Computed values

* reaction CH3CCH3* + O* → CH3CCH2* + OH* on the W(110) surface: rev-vdW-DF2 C-H bond length in the transition state (breaking bond) 1.49 Å, TS H···O distance (bond formation) 1.28 Å, transition-state imaginary-mode wavenumber with immobile slab atoms, sign dropped 1424 cm^-1, Bader charge on the adsorbate in the transition state (net) -1.76 e, ΔZPE‡ (forward) -0.11 eV
* the reaction CH3C(C)CHC(CH)CH3* + O* → CH3C(CH)CHC(C)CH2* + OH* on Ru(10-15): rev-vdW-DF2 C-H bond length in the transition state (breaking bond) 1.44 Å, TS H···O distance (bond formation) 1.20 Å, transition-state imaginary-mode wavenumber with immobile slab atoms, sign dropped 1437 cm^-1, Bader charge on the adsorbate in the transition state (net) -1.73 e, ΔZPE‡ (forward) -0.10 eV
* reaction Mo(C6H6)(CO)3* → Mo(cyclo[CCHCHCHCHCH])(CO)3* + H* on Mo(110) precovered with 11.4 O per nm², 1.75 nm² surface supercell: rev-vdW-DF2 (remark: the layer has a lower arrangement that the search missed; the layer rearranges into a higher form than its reference, and a lower one may exist) C-H bond length in the transition state (breaking bond) 1.64 Å, transition-state imaginary-mode wavenumber with immobile slab atoms, sign dropped 477 cm^-1, Bader charge on the adsorbate in the transition state (net) -1.56 e, ΔZPE‡ (forward) -0.17 eV
* conversion of the ring species cyclo[CH2CHCHCHCH2CHCHCH]* to cyclo[CCHCH2CHCHCHCH2CH]* with release of H* onto Rh(111): rev-vdW-DF2 C-H bond length in the transition state (breaking bond) 1.62 Å, transition-state imaginary-mode wavenumber with immobile slab atoms, sign dropped 787 cm^-1, Bader charge on the adsorbate in the transition state (net) -0.28 e, ΔZPE‡ (forward) -0.16 eV
* decomposition of adsorbed CH2C(CH)CH to adsorbed CHC(CH)CH and adsorbed H on the silicon-terminated (10-11) face of hexagonal MoSi2: rev-vdW-DF2 (remark: a much lower path may exist) C-H bond length in the transition state (breaking bond) 1.38 Å, transition-state imaginary-mode wavenumber with immobile slab atoms, sign dropped 556 cm^-1, Bader charge on the adsorbate in the transition state (net) -2.65 e, ΔZPE‡ (forward) -0.15 eV
* the reaction CH2CC* → CHCC* + H* on Ni/Si-terminated NiSi(111): rev-vdW-DF2 C-H bond length in the transition state (breaking bond) 1.84 Å, transition-state imaginary-mode wavenumber with immobile slab atoms, sign dropped 798 cm^-1, Bader charge on the adsorbate in the transition state (net) -2.85 e, ΔZPE‡ (forward) -0.15 eV
* surface decomposition of CH3NCH2* to CH3NCH* + H* on the Si termination of CoSi2(111): rev-vdW-DF2 C-H bond length in the transition state (breaking bond) 1.49 Å, transition-state imaginary-mode wavenumber with immobile slab atoms, sign dropped 871 cm^-1, Bader charge on the adsorbate in the transition state (net) -1.10 e, ΔZPE‡ (forward) -0.16 eV
* splitting of chemisorbed CH3NH into adsorbed CH2NH and a hydrogen adatom on Si-terminated WSi2(112) with the tetragonal structure: rev-vdW-DF2 C-H bond length in the transition state (breaking bond) 1.80 Å, transition-state imaginary-mode wavenumber with immobile slab atoms, sign dropped 638 cm^-1, Bader charge on the adsorbate in the transition state (net) -0.79 e, ΔZPE‡ (forward) -0.14 eV
* dissociation of adsorbed CH3CHCH into adsorbed CH3CHC and H on Co(0001): rev-vdW-DF2 C-H bond length in the transition state (breaking bond) 1.60 Å, transition-state imaginary-mode wavenumber with immobile slab atoms, sign dropped 722 cm^-1, Bader charge on the adsorbate in the transition state (net) -0.50 e, ΔZPE‡ (forward) -0.10 eV
* conversion of the ring species cyclo[CH2CH2CH2CH2CH2CH]* to cyclo[CH2CH2CH2CH2CHCH]* with release of H* onto Ni(111): rev-vdW-DF2 C-H bond length in the transition state (breaking bond) 1.36 Å, transition-state imaginary-mode wavenumber with immobile slab atoms, sign dropped 482 cm^-1, Bader charge on the adsorbate in the transition state (net) -0.16 e, ΔZPE‡ (forward) -0.14 eV
* reaction CH2CH* + O* → CH2C* + OH* on the Cu(111) surface: rev-vdW-DF2 C-H bond length in the transition state (breaking bond) 1.38 Å, TS H···O distance (bond formation) 1.29 Å, transition-state imaginary-mode wavenumber with immobile slab atoms, sign dropped 1533 cm^-1, Bader charge on the adsorbate in the transition state (net) -1.15 e, ΔZPE‡ (forward) -0.15 eV
* HN(CH3)2* dissociation to CH3NHCH2* + H* on Si-terminated RhSi(011), a MnP-type structure indexed with b < a < c: rev-vdW-DF2 C-H bond length in the transition state (breaking bond) 1.62 Å, transition-state imaginary-mode wavenumber with immobile slab atoms, sign dropped 916 cm^-1, Bader charge on the adsorbate in the transition state (net) -0.17 e, ΔZPE‡ (forward) -0.18 eV
* transfer of one hydrogen atom from adsorbed CH3CHCH2 to the Mo/N-terminated β-Mo2N(001) surface to leave adsorbed CH3CHCH: rev-vdW-DF2 C-H bond length in the transition state (breaking bond) 1.72 Å, transition-state imaginary-mode wavenumber with immobile slab atoms, sign dropped 760 cm^-1, Bader charge on the adsorbate in the transition state (net) -0.95 e, ΔZPE‡ (forward) -0.12 eV
* surface reaction CH3CHCH2* → CH3CHCH* + H* on the Si-terminated IrSi(011) surface (axes b < a < c): rev-vdW-DF2 C-H bond length in the transition state (breaking bond) 1.69 Å, transition-state imaginary-mode wavenumber with immobile slab atoms, sign dropped 710 cm^-1, Bader charge on the adsorbate in the transition state (net) -0.74 e, ΔZPE‡ (forward) -0.13 eV
* CH3CH* → CH2CH* + H* step on the Ni-terminated δ-Ni2Si(100) slab (axes b < a < c): rev-vdW-DF2 C-H bond length in the transition state (breaking bond) 1.66 Å, transition-state imaginary-mode wavenumber with immobile slab atoms, sign dropped 754 cm^-1, Bader charge on the adsorbate in the transition state (net) -0.80 e, ΔZPE‡ (forward) -0.12 eV
* reaction cyclo[CCHCHCHCH]* → cyclo[CCCHCHCH]* + H* on Al/Sc-terminated Al3Sc(111) precovered with 13.8 Al per nm², 1.16 nm² surface supercell: rev-vdW-DF2 C-H bond length in the transition state (breaking bond) 1.61 Å, transition-state imaginary-mode wavenumber with immobile slab atoms, sign dropped 959 cm^-1, Bader charge on the adsorbate in the transition state (net) -2.36 e, ΔZPE‡ (forward) -0.20 eV